Computed values

Q: What does DFT-r2SCAN give for Nb<sub>6</sub>MoPt [I4/mmm]?
A: The unscreened Drude plasma frequency ħω_p is 4.95 eV, the minimum unscreened ħω_p over polarizations is 4.34 eV, the ħω of the lowest plasmon is 11.99 eV, the −ε<sub>1</sub>/ε<sub>2</sub> at 633 nm is 0.33, the absorptance averaged over the solar spectrum in the opaque limit is 32 % and the T<sub>vis</sub> of a 10 nm film is 16 %.

Task: estimate the DFT-r2SCAN result for CoInSn<sub>3</sub> [C2/m].
Answer: unscreened Drude plasma frequency ħω_p 3.97 eV, minimum unscreened ħω_p over polarizations 3.79 eV, ħω of the lowest plasmon 13.71 eV, −ε<sub>1</sub>/ε<sub>2</sub> at 633 nm 0.06, absorptance averaged over the solar spectrum in the opaque limit 34 % and T<sub>vis</sub> of a 10 nm film 10 %